Computed values

Compound; Space group; Case; Theory; Remark; Spin population summed over all Br atoms [electrons]; Spin population summed over all Ga atoms [electrons]; Spin population summed over all O atoms [electrons]
beta-Ga₂O₃; #12; Br at the O position, charge +2, spin 1/2, on the O site with 3 Ga at a mean 1.91 Å, about C1 symmetry; DD-PBE0 on HSE06 geometries; this charge is never the stable one; 0.24; 0.00; 0.76